{"compound": "SrPt5", "space_group": "P6/mmm, #191", "method": "SCAN", "E_form [eV per atom]": -0.67}
{"compound": "Sc2Co2RuIr", "space_group": "C2/m, #12", "method": "DFT-r2SCAN", "E_form [eV per atom]": -0.52}